Formula & Space group & Case & Method & Remark & Result \\
\hline
In$_{3}$Al$_{4}$As$_{4}$Sb$_{3}$ & Cm & magnesium at the aluminum position (Mg$_{\mathrm{Al}}$) (site 4 of 4), 1 out of 12 & vdW-DF-cx & - & computed energy separation between the highest filled and lowest empty states 0.000 eV \\
Ba$_{4}$Pd$_{8}$SbS$_{15}$ & Cm & - & r2SCAN+D3(BJ)-ATM & - & computed energy separation between the highest filled and lowest empty states 0.059 eV \\
SnGe$_{6}$Si & Pm & indium at the tin position (In$_{\mathrm{Sn}}$), 1 out of 4 & LDA & - & computed energy separation between the highest filled and lowest empty states 0.000 eV \\
Ga$_{6}$NP$_{3}$As$_{2}$ & Pm & zinc at the gallium position (Zn$_{\mathrm{Ga}}$) (site 5 of 6), 1 out of 12 & PBEsol & - & computed energy separation between the highest filled and lowest empty states 0.000 eV \\
Na$_{3}$Sn$_{2}$F$_{6}$Cl & R$\bar{3}$c & bismuth at the tin position (Bi$_{\mathrm{Sn}}$), 1 out of 4 & TM & - & computed energy separation between the highest filled and lowest empty states 0.000 eV \\
Al6PAs5 & Cm & neutral Al-on-As antisite (site 2 of 3), 36-atom cell & rSCAN & - & computed energy separation between the highest filled and lowest empty states 0.085 eV \\
zirconium triselenide & P2$_{1}$/m & bismuth at the selenium position (Bi$_{\mathrm{Se}}$) (site 3 of 3), 16.7% Bi doping & GFN1-xTB (tight binding) & - & computed energy separation between the highest filled and lowest empty states 0.000 eV \\
MnHfAs$_{2}$O$_{8}$ & I$\bar{4}$m2 & neutral antisite manganese on the arsenic sublattice (Mn$_{\mathrm{As}}$) (site 2 of 2), calculated in a cell of 36 atoms & GW (G0W0@r2SCAN) & not the ground state & computed energy separation between the highest filled and lowest empty states 2.118 eV \\
indium bismuth telluride (In$_{4}$BiTe$_{2}$) & I4$_{1}$/amd & sulfur at the tellurium position (S$_{\mathrm{Te}}$), 1 out of 8 & HSE06 & - & computed energy separation between the highest filled and lowest empty states 0.000 eV \\
Sn$_{2}$Ge$_{13}$Si & P3m1 & - & GFN1-xTB (tight binding) & - & computed energy separation between the highest filled and lowest empty states 0.000 eV \\
CoAsO$_{4}$ & Pnc2 & neutral antisite cobalt on the arsenic sublattice (Co$_{\mathrm{As}}$), calculated in a cell of 48 atoms & PBEsol & - & computed energy separation between the highest filled and lowest empty states 0.036 eV \\
H$_{4}$CoO$_{2}$Br$_{2}$ & C2/m & - & r2SCAN0 & - & computed energy separation between the highest filled and lowest empty states 5.490 eV; largest local magnetic moment (spin contribution) 2.662 μB \\
tungsten molybdenum vanadium telluride (WMo$_{2}$VTe$_{8}$) & P3m1 & neutral molybdenum monovacancy (v$_{\mathrm{Mo}}$) (site 1 of 2), calculated in a cell of 36 atoms & HSEsol & doubtful: the moment doesn't fit the electron count, so bands are partly filled on this k-mesh & computed energy separation between the highest filled and lowest empty states 0.000 eV; net spin magnetisation per cell 8 μB; largest local magnetic moment (spin contribution) 1.802 μB \\
titanium indium nitride (Ti$_{4}$InN$_{3}$) & P6$_{3}$/mmc & oxygen at the nitrogen position (O$_{\mathrm{N}}$) (site 1 of 2), 16.7% O doping & HSE06 & - & computed energy separation between the highest filled and lowest empty states 0.000 eV \\
CZTSe & I$\bar{4}$2m & germanium at the selenium position (Ge$_{\mathrm{Se}}$), 25% Ge doping & PBEsol & - & computed energy separation between the highest filled and lowest empty states 0.000 eV \\
barium iridium nickel oxide (Ba$_{2}$IrNiO$_{6}$) & Fm$\bar{3}$m & copper at the nickel position (Cu$_{\mathrm{Ni}}$), 1 out of 4 & r²SCAN & - & computed energy separation between the highest filled and lowest empty states 0.000 eV \\
InNbO4 & P2/c & Se substituting for In, 1 in 4 & HSE12 & - & computed energy separation between the highest filled and lowest empty states 2.335 eV; net spin magnetisation per cell 1 μB \\
magnesium selenate & I$\bar{4}$ & arsenic at the oxygen position (As$_{\mathrm{O}}$), 1 out of 16 & PBEsol+SOC & - & computed energy separation between the highest filled and lowest empty states 0.848 eV \\
Hg5Zn3Te8 & P1 & Bi substituting for Te (site 2 of 8), 1 in 16 & LDA & - & computed energy separation between the highest filled and lowest empty states 0.000 eV \\
LiNbO3-type MgTiO3 & R3c & P substituting for Mg, 1 in 8 & PBEsol & - & computed energy separation between the highest filled and lowest empty states 0.000 eV \\
Sn$_{5}$Ge$_{4}$Si$_{7}$ & Pm & - & PBEsol & - & computed energy separation between the highest filled and lowest empty states 0.000 eV \\
RbH$_{4}$VO$_{2}$F$_{4}$ & C2/c & neutral hydrogen monovacancy (v$_{\mathrm{H}}$) (site 1 of 2), calculated in a cell of 24 atoms & M06-2X & - & computed energy separation between the highest filled and lowest empty states 7.102 eV; net spin magnetisation per cell 3 μB; largest local magnetic moment (spin contribution) 1.867 μB \\
indium aluminum gallium antimonide (In$_{2}$AlGa$_{13}$Sb$_{16}$) & Amm2 & - & PBEsol & - & computed energy separation between the highest filled and lowest empty states 0.020 eV \\
In7GaAsSb7 & Cm & S substituting for Sb (site 1 of 7), 1 in 21 & PBEsol & - & computed energy separation between the highest filled and lowest empty states 0.000 eV \\
Hg3S2Se & Cm & neutral Hg vacancy (next to 2 S and 2 Se), 36-atom cell & r²SCAN & - & computed energy separation between the highest filled and lowest empty states 0.000 eV \\
UPb$_{2}$TeO$_{8}$ & P2$_{1}$/c & neutral lead monovacancy (V$_{\mathrm{Pb}}$), calculated in a cell of 24 atoms & optB88-vdW+U+SOC & - & computed energy separation between the highest filled and lowest empty states 0.840 eV \\
Ga7P3As3Sb & Cm & neutral Ga vacancy (site 6 of 7), 42-atom cell & PBEsol & doubtful: it relaxed to a cell whose proportions differ from the given one's by over 8% & computed energy separation between the highest filled and lowest empty states 0.000 eV \\
Cd$_{2}$Zn$_{2}$SSe$_{3}$ & P3m1 & arsenic at the selenium position (As$_{\mathrm{Se}}$) (next to 4 Zn), 1 out of 12 & PBEsol & - & computed energy separation between the highest filled and lowest empty states 0.000 eV \\
lanthanum platinum germanide (La$_{8}$PtGe$_{5}$) & I$\bar{4}$ & antimony at the germanium position (Sb$_{\mathrm{Ge}}$) (site 2 of 2), 1 out of 10 & SCAN+rVV10 & - & computed energy separation between the highest filled and lowest empty states 0.000 eV \\
1T-PtS2 & P-3m1 & V substituting for Pt, 25% V & r2SCAN+D3(BJ) & doubtful: the moment doesn't fit the electron count, so bands are partly filled on this k-mesh & computed energy separation between the highest filled and lowest empty states 0.000 eV \\
wurtzite aluminum nitride & - & platinum at the aluminum position (Pt$_{\mathrm{Al}}$), 1 out of 36 & evGW0@r2SCAN & - & computed energy separation between the highest filled and lowest empty states 2.360 eV \\
stannite Cu$_{2}$HgGeS$_{4}$ & - & platinum at the germanium position (Pt$_{\mathrm{Ge}}$), 1 out of 4 & vdW-DF3-opt2 & - & computed energy separation between the highest filled and lowest empty states 0.000 eV \\